DFT-r2SCAN gives tetragonal Au5Cu4Mg [P4/mmm, No. 123] an E_form of -0.16 eV/atom.
DFT-r2SCAN predicts that tetragonal InZn3Pd4Ba2 [P-4m2, No. 115] has a volume of 21.9 Å³ per atom.
r²SCAN+rVV10 gives triclinic C8H14N4O6P2 [P-1, No. 2] an average electron effective mass of 3.30 mₑ.
r²SCAN+rVV10 predicts that the 121Sb Mössbauer spectrum of tetragonal CoLa2Sb4 [P-4m2, No. 115] has a mean isomer shift δ with respect to InSb of -0.14 mm/s.
DFT-r2SCAN predicts that Er2Mo2C3 [C2/m] has an imaginary part of the interband dielectric function at 3 eV of 8.8 and an imaginary part of the interband dielectric function at 5 eV of 9.9.
DFT-r2SCAN gives Mg3Sb [Pm-3m] a Sb 5s orbital occupancy per atom of 1.9, an occupied Sb 5s band center relative to the Fermi level of -10.24 eV, a Sb 5p orbital occupancy per atom of 4.7 and an occupied Sb 5p band center relative to the Fermi level of -3.82 eV.
DFT-r2SCAN predicts that tetragonal CaN2 (calcium diazenide) [I4/mmm, No. 139] has a 3d-projected local density of states at the Fermi level per eV per calcium atom of 0.032 and a 2p-projected local density of states at the Fermi level per eV per nitrogen atom of 0.12.
r²SCAN+rVV10 predicts that hexagonal PdBaSb [P-6m2, No. 187] has a 400–700 nm absorption cross section per volume of a sphere in water in the small-particle limit of 29 μm²/μm³ and a 700–1350 nm absorption cross section per volume of a sphere in water in the small-particle limit of 8.0 μm²/μm³.